Computed values

Calculations on Co3FeSc4 (I4/mmm) with r2SCAN yield a V/N of 14.9 A^3/atom.
With LDA, we obtain for Al2Ca2Ga (C2/m) a DOS near EF (about ±0.4 eV) of 0.486 states/eV per atom.
Calculations on BiP3Rh4S4 (R3) with SCAN+rVV10 (remark: doubtful: it includes the strain energy of another functional's geometry) yield an energy relative to the composition-weighted average of RhBiS and RhPS in their P213 forms of 93.06 meV atom⁻¹.
Calculations on a (0001) film of In3Pt2 (approximately 11 Å thick, with Ga on the outermost In sites) with WC yield a calculated Eg of 0.00 eV.